Meep, on r2SCAN with the gap of HSE06 predicts that Hf3TiNi4Ge4 [P-43m] (gap: HSE06, wavelength: 365, period: 100, width: 27, height: 150) has a WGP ER (λ = 365 nm) of 55.1 dB and a wire-grid polarizer transmittance at 365 nm of 65 %.
Meep, on r2SCAN+rVV10 with the gap of HSE06 gives orthorhombic Ge3TeSe2 [Pnma] a WGP ER (λ = 365 nm) of 50.9 dB and a wire-grid polarizer transmittance at 365 nm of 60 %.
Meep, on r2SCAN predicts that TiTaRe2 [P4/mmm] has a WGP ER (λ = 365 nm) of 54.4 dB and a wire-grid polarizer transmittance at 365 nm of 58 %.
Meep, on r2SCAN predicts that 3R-TaS2 has a WGP ER (λ = 365 nm) of 15.1 dB and a wire-grid polarizer transmittance at 365 nm of 75 %.
Meep, on r2SCAN+U with the gap of HSE06 predicts that monoclinic TaWO5 [C2/c] has a WGP ER (λ = 365 nm) of 10.4 dB and a wire-grid polarizer transmittance at 365 nm of 80 %.
Meep, on r2SCAN+U with the gap of VASP's G0W0 from r2SCAN gives pyrolusite (MnO2) (gap: G0W0, wavelength: 365, period: 100, width: 30, height: 150) a WGP ER (λ = 365 nm) of 33.8 dB and a wire-grid polarizer transmittance at 365 nm of 63 %.
Meep, on r2SCAN predicts that cubic ScB12 has a WGP ER (λ = 365 nm) of 26.2 dB and a wire-grid polarizer transmittance at 365 nm of 66 %.
Meep, on r2SCAN with the gap of G0W0 from r2SCAN gives orthorhombic ScHf2IrPt2SnBiSb [Imm2] (gap: G0W0, wavelength: 365, period: 100, width: 30, height: 150) a WGP ER (λ = 365 nm) of 47.9 dB and a wire-grid polarizer transmittance at 365 nm of 60 %.
Meep, on r2SCAN predicts that W23Si44Bi8As2 [Pmmm] has a WGP ER (λ = 365 nm) of 47.1 dB and a wire-grid polarizer transmittance at 365 nm of 60 %.
Meep, on r2SCAN predicts that monoclinic BiWO2 [P2/c] has a WGP ER (λ = 365 nm) of 19.5 dB and a wire-grid polarizer transmittance at 365 nm of 65 %.
Meep, on r2SCAN with the gap of HSE06 predicts that cubic perovskite SrTcO3 has a WGP ER (λ = 365 nm) of 30.2 dB and a wire-grid polarizer transmittance at 365 nm of 63 %.
Meep, on r2SCAN+rVV10 predicts that tetragonal Ta3W4GeSi13 [I4mm] (gap: HSE06, wavelength: 365, period: 100, width: 27, height: 150) has a WGP ER (λ = 365 nm) of 53.7 dB and a wire-grid polarizer transmittance at 365 nm of 66 %.
Meep, on r2SCAN with the gap of HSE06 predicts that rhombohedral Y2In2Te3Se [R3m] has a WGP ER (λ = 365 nm) of 40.8 dB and a wire-grid polarizer transmittance at 365 nm of 57 %.
Meep, on r2SCAN predicts that Re3CO [P-3m1] has a WGP ER (λ = 365 nm) of 47.2 dB and a wire-grid polarizer transmittance at 365 nm of 57 %.
Meep, on r2SCAN predicts that orthorhombic ScWB3 [Cmcm] has a WGP ER (λ = 365 nm) of 28.9 dB and a wire-grid polarizer transmittance at 365 nm of 65 %.
Meep, on r2SCAN predicts that tetragonal LaRu2Al2B [P4/mmm] has a WGP ER (λ = 365 nm) of 26.7 dB and a wire-grid polarizer transmittance at 365 nm of 65 %.
Meep, on r2SCAN gives tetragonal Ca4Nd2Sn2CO [P4/mmm] a WGP ER (λ = 365 nm) of 31.3 dB and a wire-grid polarizer transmittance at 365 nm of 65 %.
Meep, on r2SCAN with the gap of VASP's vdW-DF-cx gives 3R-MoS2 [R3m] (gap: own, wavelength: 365, period: 100, width: 30, height: 150) a WGP ER (λ = 365 nm) of 31.1 dB and a wire-grid polarizer transmittance at 365 nm of 65 %.
Meep, on r2SCAN with the gap of HSE06 gives diamond cubic Si a WGP ER (λ = 365 nm) of 9.2 dB and a wire-grid polarizer transmittance at 365 nm of 65 %.
Meep, on r2SCAN predicts that AuSi2 [Pbca] has a WGP ER (λ = 365 nm) of 38.8 dB and a wire-grid polarizer transmittance at 365 nm of 68 %.
Meep, on r2SCAN with the gap of HSE06 predicts that trigonal TmGeO [P-3m1] has a WGP ER (λ = 365 nm) of 43.2 dB and a wire-grid polarizer transmittance at 365 nm of 57 %.
Meep, on r2SCAN with the gap of HSE06 gives orthorhombic HfZrRuPtSnTe [Pmm2] a WGP ER (λ = 365 nm) of 53.0 dB and a wire-grid polarizer transmittance at 365 nm of 58 %.
Meep, on r2SCAN with the gap of HSE06 gives HfCoAs [F-43m] a WGP ER (λ = 365 nm) of 51.0 dB and a wire-grid polarizer transmittance at 365 nm of 55 %.
Meep, on r2SCAN predicts that ZrRu3C [Pm-3m] has a WGP ER (λ = 365 nm) of 45.5 dB and a wire-grid polarizer transmittance at 365 nm of 64 %.
an index that was given by hand gives tetragonal HfZrCo2Sb2 [P-4m2] (gap: HSE06, wavelength: 365, period: 100, width: 30, height: 150) (remark: with an index that was given by hand) a WGP ER (λ = 365 nm) of 61.6 dB, a wire-grid polarizer transmittance at 365 nm of 58 %, an index of refraction of the film at 365 nm of 3.97 and an Im(ñ) of the film at 365 nm of 2.40.
Meep, on r2SCAN gives tetragonal SrPt2O4 [P42/mmc] (gap: HSE06, wavelength: 365, period: 100, width: 30, height: 150) a WGP ER (λ = 365 nm) of 9.9 dB and a wire-grid polarizer transmittance at 365 nm of 72 %.
Meep, on r2SCAN gives tetragonal Ir3ZnGa4 [P-4n2] a WGP ER (λ = 365 nm) of 36.2 dB and a wire-grid polarizer transmittance at 365 nm of 64 %.
Meep, on r2SCAN with the gap of HSE06 gives tetragonal Sc3TiRh4AsTe3 [P-42m] a WGP ER (λ = 365 nm) of 50.6 dB and a wire-grid polarizer transmittance at 365 nm of 60 %.
Meep, on r2SCAN predicts that CsBa2Pd2Si15 [I-4m2] has a WGP ER (λ = 365 nm) of 46.4 dB and a wire-grid polarizer transmittance at 365 nm of 61 %.
Meep, on r2SCAN+U gives orthorhombic PtWO4 [Cmmm] a WGP ER (λ = 365 nm) of 6.2 dB and a wire-grid polarizer transmittance at 365 nm of 64 %.
an index that was given by hand gives Cd2SbAs3 [C2] (gap: HSE06, wavelength: 365, period: 100, width: 30, height: 150) (remark: a lower bound, with an index that was given by hand) a WGP ER (λ = 365 nm) of 67.6 dB.
Meep, on r2SCAN gives monoclinic Re4Os2Ir [P21/m] a WGP ER (λ = 365 nm) of 46.2 dB and a wire-grid polarizer transmittance at 365 nm of 61 %.